DFT results

Within a learned potential, on slabs that it relaxed and DFT didn't, F12 Li2 Mn3 [#149] is found to have a mean surface energy of the equilibrium shape, from slabs that a learned potential relaxed and DFT didn't of 0.59 J/m², a share of the equilibrium shape on its main form of face, from slabs that a learned potential relaxed and DFT didn't of 35 %, a flatness of the equilibrium shape, from slabs that a learned potential relaxed and DFT didn't of 1.46, an elongation of the equilibrium shape, from slabs that a learned potential relaxed and DFT didn't of 1 and a sphericity of the equilibrium shape, from slabs that a learned potential relaxed and DFT didn't of 0.94.